## Cu3VTe2S2 [Cmm2], electrons
r2SCAN + SOC results
remark: The undoped crystal's own electrons and holes change the coefficient by 10 μV/K or more up to 10¹⁸ per cm³ at 600 K and up to 10²⁰ at 900 K, and the second set's often at heavier doping and lower temperature too. Those values, of which some even have their sign reversed, hang on the gap, and on giving electrons and holes the same relaxation time. r2SCAN usually makes a gap too narrow
S (600 K, doping 1e+18 cm⁻³): -381 uV/K
S (600 K, doping 1e+19 cm⁻³): -564 uV/K
S (600 K, doping 1e+20 cm⁻³): -375 uV/K
S (600 K, doping 1e+21 cm⁻³): -196 uV/K

## hexagonal KAs₄O₆Br [#191], p-type carriers
HSE06 + SOC results
S (900 K, doping 1e+18 cm⁻³): 734 uV/K
S (900 K, doping 1e+19 cm⁻³): 536 uV/K
S (900 K, doping 1e+20 cm⁻³): 338 uV/K
S (900 K, doping 1e+21 cm⁻³): 143 uV/K

## Mn3VSe4 [P-43m]
r2SCAN+U+rVV10 and HSE06 results
frequency of the strongest IR mode: 218 cm^-1
integrated IR intensity (strongest peak): 427 km/mol
sum of infrared (IR) band intensities: 1158 km/mol
frequency of the highest polar LO mode: 285 cm^-1

## hexagonal YN [#194]
r²SCAN results
shortest Y–N distance: 2.32 Å

## orthorhombic Sr₂MgBiSb [#36]
r2SCAN and r2SCAN+rVV10 results
remark: signs depend on the cell's orientation
r23 (ionic): 1.43 pm/V
r42 (ionic): 0.45 pm/V
r33 (ionic): 0.24 pm/V
r13 (ionic): 1.03 pm/V
r51 (ionic): -0.09 pm/V

## monoclinic Fe(SeO₄)F [#15]
r2SCAN+U results
cell volume per atom: 13 Å³ per atom

## hexagonal AgAuIn₂O₄ [#187]
r²SCAN results
root-mean-square displacement of oxygen along the c axis at 298 K: 0.082 Å
root mean square atomic displacement (O, ⊥ c, 298 K): 0.087 Å

## rhombohedral Sr₆Ni₅O₁₅ [#155]
r2SCAN+U results
magnetic moment: 0.1 Bohr magnetons per atom

## cubic YbMgNiH₄ [#198], p-type carriers
r2SCAN + SOC results
remark: The undoped crystal's own electrons and holes change the coefficient by 10 μV/K or more up to 10²⁰ per cm³ at 300 K, up to 10²¹ at 600 K and up to 10²¹ at 900 K, and the second set's often at heavier doping and lower temperature too. Those values, of which some even have their sign reversed, hang on the gap, and on giving electrons and holes the same relaxation time. r2SCAN usually makes a gap too narrow. HSE06 gives these bands a gap of 1.86 eV; The holes are so heavy that they may hop rather than move in bands, which the calculation assumes
S (300 K, doping 1e+18 cm⁻³): -697 uV/K
S (300 K, doping 1e+19 cm⁻³): -509 uV/K
S (300 K, doping 1e+20 cm⁻³): 461 uV/K
S (300 K, doping 1e+21 cm⁻³): 321 uV/K

## tetragonal KNaNdTaO₅ [#129], p-type carriers
r2SCAN + SOC results
S (900 K, doping 1e+18 cm⁻³): 734 uV/K
S (900 K, doping 1e+19 cm⁻³): 536 uV/K
S (900 K, doping 1e+20 cm⁻³): 340 uV/K
S (900 K, doping 1e+21 cm⁻³): 159 uV/K

## Ho2OsGe2 [C2/m]
r²SCAN results
median phonon energy weighted by contribution to the resistivity at 77 K: 11 meV

## cubic BaZr₃O₄F₆ [#225], temperature: 600 K
r²SCAN results
cubic force at classical thermal amplitudes (% of harmonic): 18
100 × τ_4ph⁻¹/τ_total⁻¹ for heat-carrying modes: 10
tunnelling contribution as a percentage of thermal conductivity: 27